DFT results

crystal & symmetry & system & theory & remark & result \\
\hline
H-covered Ge(001)-2×1 & - & reaction BCl3(g) + H* → BCl2* + HCl(g) (exchange with a surface group; the two bonds swap partners) at a surface Ge atom, 2.56 nm² cell & r2SCAN+rVV10 & not checked against measurements & energy barrier measured from the adsorbed state 1.35 eV; transition-state energy relative to the separated reactants 1.05 eV; energy barrier of the reverse surface reaction, from adsorbed products 0.75 eV; effective energy barrier including the desorption step (largest climb from any state to any later state) 1.35 eV \\
HI on N/Ti-terminated TiN(100) & - & - & rev-vdW-DF2 & this method missed its lab check on binding energies & adsorption free energy in the harmonic approximation at 200 °C and 10 Pa 0.69 eV; adsorption free energy in the harmonic approximation at 300 °C and 10 Pa 0.90 eV; adsorption free energy in the harmonic approximation at 400 °C and 10 Pa 1.11 eV \\
Si(110), with one H on each top Si atom & - & etch step (*Si)(*SiH)2Si(OH) + H2O(g) + H2O(g) → (*Si)(*SiH)Si(OH)2 + *SiH2 + H2O(g) (H2O breaking the Si-Si chain bond, with a second H2O as the proton's relay), 1.25 nm² cell & HSE06-D3(BJ)//r2SCAN+rVV10 with a CCSD(T) cluster correction & r2SCAN+rVV10 missed its lab check on barriers; a lower path may exist & activation energy E$_a$ with respect to the adsorbed reactant state 2.67 eV; transition-state energy relative to the separated reactants 1.95 eV; backward activation energy E$_a$,b (adsorbed products as reference) 1.98 eV \\
reaction Ti(C6H6)2(g) + 3/2 [AlCl3]2(g) + 9/2 H2(g) → Al3Ti(s) + 2 C6H6(g) + 9 HCl(g) & - & - & optB88-vdW//rev-vdW-DF2 & this method missed its lab check, putting depositions too far uphill & reaction energy (electronic) 10.22 eV; ΔG at 200 °C with each gas at 1 bar 7.44 eV; ΔG at 300 °C with each gas at 1 bar 6.87 eV; ΔG at 400 °C with each gas at 1 bar 6.30 eV \\
amorphous Si$_{36}$O$_{75}$H$_6$ cell representing SiO$_2$ with one OH per six silicon atoms & - & reaction Si-O + HCl → Si-Cl + H-O of one molecule with one Si-O bond, site selected as typical, Si–O distance 1.64 Å, first shell of 4 O for the attacked Si and 2 Si for the leaving O, Si–O–Si = 132° & rev-vdW-DF2 on r2SCAN+rVV10 geometries & the same calculation in r2SCAN+rVV10 missed its lab check on reaction energies; the glass is a bond-switching model; includes a lasting rearrangement of the glass & reaction energy ΔE referenced to the isolated molecule and the bare glass, negative if favorable 0.49 eV \\
gas-phase fragmentation of Y(SiH$_3$)Cl$_2$⁺ to Cl⁺ and neutral Y(SiH$_3$)Cl & - & - & ωB97M-V//ωB97X-D3(BJ) & not checked against measurements & dissociation energy (T = 0 K) 10.13 eV \\
conversion of H$_2$O* + O* into 2 OH* on the Rh(111) slab & - & - & harmonic transition-state theory on r2SCAN+rVV10//rev-vdW-DF2 & the same calculation in rev-vdW-DF2 missed its lab check on barriers; a lower minimum lies just before the saddle; the slab's lower magnetic state isn't used & log10 of the forward rate constant in site⁻¹ s⁻¹ at 200 °C and unit coverages 8.7; log10 of the forward rate constant in site⁻¹ s⁻¹ at 300 °C and unit coverages 9.2; log10 of the forward rate constant in site⁻¹ s⁻¹ at 400 °C and unit coverages 9.5 \\
ordered Ge$_{0.25}$Si$_{0.75}$ & P$\bar{4}$m2, no. 115 & Na$_{\mathrm{Si}}$, ordered alloy, 2g site coordinated by 2 Si and 2 Ge (mean distance 2.38 Å), growth conditions minimizing the formation energy, μ_Na = -0.42 eV and μ_Si = 0 eV referenced to the elemental phases & r2SCAN with HSE06 band edges & not converged with the cell's size; the defect may not keep this charge in a larger cell; an unsure finite-size correction; not checked against measurements & E$_{form}$ at the VBM (q = -3) 7.07 eV \\
gaseous AlMe(NH2) & - & name: amido(methyl)aluminium & ωB97M-V without VV10//ωB97X-D3(BJ) & not checked against measurements & average static electronic dipole polarizability 9.50 Å^3 \\
freestanding (011)-oriented HfO$_2$ thin film 8 cation layers thick, cut from the ferroelectric orthorhombic Pca2_1 phase & - & biaxially strained by +3%, positive and negative faces capped with OH⁻ and H⁺ respectively, 1 of each per 39 Å² cell, polar axis [001] & r2SCAN+rVV10 & not checked against measurements & average M–O_2c bond length on the negative polar face 2.07 Å; mean Bader charge on O atoms coordinated to 2 cations on the negatively poled surface -1.32 e; average M–O_3c bond length on the negative polar face 2.13 Å; mean Bader charge on O atoms coordinated to 3 cations on the negatively poled surface -1.32 e; mean bond distance to the cations for 2-coordinate OH on the negatively polarised face 2.21 Å; average Bader charge of OH coordinated to 2 cations on the negatively polarized surface -0.71 e \\
pair of neutral S and Hg atoms in vacuum & - & spin-polarized (unrestricted), lowest state found & scalar-relativistic r2SCAN & - & net number of unpaired electrons at 0.9 Å 0.00; net number of unpaired electrons at 1 Å 0.00; net number of unpaired electrons at 1.1 Å 0.00; net number of unpaired electrons at 1.2 Å 0.00; net number of unpaired electrons at 1.3 Å 0.00; net number of unpaired electrons at 1.4 Å 0.00 \\
elementary step CHC* + * → C2* + H* on NiSi$_2$(111) with Si termination & - & - & harmonic transition-state theory on rev-vdW-DF2 & this method missed its lab check on barriers & base-10 logarithm of the forward reaction rate constant in s⁻¹ at 200 °C 0.7; base-10 logarithm of the forward reaction rate constant in s⁻¹ at 300 °C 2.9; base-10 logarithm of the forward reaction rate constant in s⁻¹ at 400 °C 4.4; log10 of the backward rate constant in site⁻¹ s⁻¹ at 300 °C and unit coverages 6.4 \\
aqueous-phase, H$_2$PO$_4$⁻-mediated Si–N hydrolysis of the SiN_x cluster model Si(NH$_2$)$_3$-NHSiH$_3$ & - & 3 extra explicit H2O, [etchant] = 1 M, associative pathway & r2SCAN-D4/SMD//B3LYP-D4 & this method missed its lab check; another path, with a much lower barrier, may be taken instead; ωB97M-V's Si-N barriers are far below those from measured etch rates & Δ‡G at 25 °C (greatest increase from the reactants or any preceding local minimum) 33.6 kJ mol⁻¹; decadic logarithm of the Eyring–Polanyi rate per bond in s⁻¹ at 25 °C with etchant at 1 mol dm⁻³ 6.9 \\
a-InGaZnO$_4$ & - & In atom (bonded to 5 O; 3.02 Å from the defect) at interstitial H (charge -1; as a hydroxyl; nearest metals Ga at 2.2 Å, Ga at 2.5 Å, Ga at 2.7 Å, Zn at 2.8 Å and In at 3.0 Å) & HSE06 on r2SCAN geometries & such values missed their lab check, which had only other elements; a learned potential made the glass; metals trap two of the electrons, and in HSE06 such forms are almost never as stable as charge +1; includes a lasting rearrangement of the glass & quadrupole coupling constant C_Q of ¹¹⁵In 238 MHz \\
one copper atom incorporated on the aluminum sublattice of Al$_3$Sc at 2.5 Å below the Al/Sc-terminated (111) face & - & - & rev-vdW-DF2 & - & vertical position of Cu above the clean surface's outermost atoms -2.54 Å; Cu displacement from the ideal lattice site 0.04 Å; nearest Cu–Al separation 2.80 Å; nearest Cu–Sc separation 2.87 Å; Bader charge of the copper atom -0.89 e; max. host atom displacement 0.10 Å \\
isolated slab with 3 metal-atom layers built from bulk P42/nmc Hf$_{0.5}$Zr$_{0.5}$O$_2$ in the (112) orientation & - & orientation given for a 3.6 × 3.6 × 5.2 Å bulk cell, Hf planes alternating with Zr planes, adsorbate-free, no symmetry breaking allowed & LDA on r2SCAN+rVV10 geometries & not checked against measurements; keeps its phase only while its symmetry is held & surface formation energy (mean of both faces) 2.0 J m⁻²; excess energy over the monoclinic bulk crystal (space group P21/c) 1634.5 meV per cation; absolute electrostatic potential energy difference between the vacuum regions on either side of the slab 0.00 eV \\
methylated amorphous SiO2 (a model of SiOCH), with 2.8 Si-CH3 and 1.4 OH per nm² & - & reaction AlH3(NMe3) → AlH3* + NMe3 (AlH3(NMe3) = trihydrido(trimethylamine)aluminium), 1.45 nm² cell, gas at 10 Pa & transition-state theory on ωB97M-V//r2SCAN+rVV10 & r2SCAN+rVV10 missed its lab check on sticking probabilities; one patch of a glass that a learned potential made; the saddle may be that of another motion; the slab may have a lower form; with estimated vibrations & log10(net TOF / s⁻¹) at 150 °C, without competing reactions -2.5; log10(net TOF / s⁻¹) at 250 °C, without competing reactions -1.8; log10(net TOF / s⁻¹) at 350 °C, without competing reactions -1.5; log10(net TOF / s⁻¹) at 450 °C, without competing reactions -1.3 \\
fluorinated α-Al2O3(0001), with 10.2 F per nm² & - & reaction Al(OCH3)2* + F* + CH3OH(g) → Al(OCH3)3* + HF(g) at a top Al atom (originally bonded to 3 F and 3 O), in a rebuilt form of the surface, 1.37 nm² cell & RPBE//r2SCAN+rVV10 & not checked against measurements; the starting site has a lower form; the surface has many rebuilt forms, and lower ones may exist & ΔE of ligand uptake 0.36 eV \\
amorphous indium zinc oxide with an atomic In:Zn ratio of 1:3 & - & O atom (bonded to 4 Zn; to 3 Zn without the defect; 3.79 Å from the defect) at interstitial H (charge +1; as a hydroxyl; nearest metals Zn at 2.4 Å, Zn at 2.5 Å, Zn at 2.6 Å, In at 2.7 Å and Zn at 2.8 Å) & HSE06 on r2SCAN geometries & such values missed their lab check; a learned potential made the glass; includes a lasting rearrangement of the glass & ¹⁷O quadrupolar coupling constant C_Q 4.48 MHz \\
pair of neutral I and Au atoms in vacuum & - & spin-polarized (unrestricted), lowest state found & scalar-relativistic r2SCAN & - & spin-squared expectation value ⟨S²⟩ at 1.5 Å 0.00; spin-squared expectation value ⟨S²⟩ at 1.6 Å 0.00; spin-squared expectation value ⟨S²⟩ at 1.8 Å 0.00; spin-squared expectation value ⟨S²⟩ at 2 Å 0.00; spin-squared expectation value ⟨S²⟩ at 2.2 Å 0.00; spin-squared expectation value ⟨S²⟩ at 2.4 Å 0.00 \\
bixbyite In$_2$O$_3$ & - & Zn$_{\mathrm{In}}$, charge 0, spin 1/2, on the In site with 6 O at a mean 2.19 Å, about C2 symmetry, nucleus: In with 6 O at 2.12 to 2.42 Å, 2.42 Å from the atom with the most spin, mean of 2 alike & r2SCAN on HSE06 geometries & a lower, rearranged state exists & C$_Q$(¹¹⁵In) -102 MHz; atomic spin population (Voronoi partitioning) -0.002 electrons \\
pair of neutral Sc and Xe atoms in vacuum & - & spin-polarized (unrestricted), lowest state found & scalar-relativistic LDA & unlike r2SCAN's & net number of unpaired electrons at 1 Å 1; net number of unpaired electrons at 1.2 Å 3 \\
Al$_3$Ru$_2$ & I4/mmm, no. 139 & V_Al–Cl complex, energetically preferred site on the Al sublattice & PBEsol on rescaled r2SCAN geometries & not checked against measurements & log10 of the vacancy-to-host-atom ratio at which half of the chlorine is trapped at 100 °C -64.2; log10 of the vacancy-to-host-atom ratio at which half of the chlorine is trapped at 400 °C -35.9; log10 of the vacancy-to-host-atom ratio at which half of the chlorine is trapped at 800 °C -22.7 \\
Mo(110) with 8.0 F per nm² on its terrace & - & etch step *MoF3 + *F → MoF4(g) (the Mo is an adatom, and takes F from the terrace), 1.12 nm² cell & rev-vdW-DF2//r2SCAN+rVV10 & not checked against measurements; the open-shell product is less sure & overall activation barrier including product desorption (maximum energy increase from any state to a subsequent one) 3.70 eV \\